DFT results

eta-Mn3N2 (I4/mmm), (001) surface, ending in MnN over Mn by DFT-r2SCAN => moment within spheres of topmost atoms (Mn) 3.54 μB
VSb2O5 (Pnma), (001) surface, ending in half a plane of O over half a plane of Sb, half a plane of V, half a plane of O, half a plane of O, O, half a plane of O, half a plane of V, half a plane of Sb, 2 Sb, V, 2 O, half a plane of O and 4 O by r²SCAN+U => moment within spheres of topmost atoms (V) 0.69 μB